Calculated properties

Q: What does LDA+U give for SnPbZrTiO6 (Pmm2) (remark: doubtful: the cell and its end members may not have kept one structure)?
A: The ΔE_mix vs. P4mm Pb₂ZrTiO₆ and P4mm Sn₂ZrTiO₆ is 0.824 meV atom⁻¹.